Calculated properties

When ordered Sr₂OI₀.₅Br₁.₅ (#8) is calculated with r2SCAN+D3(BJ) (remark: doubtful: it includes the strain energy of another functional's geometry), the enthalpy of mixing ΔH_mix from the Ibam end members Sr₂OI₂ and Sr₂OBr₂ is 7.894 meV atom⁻¹.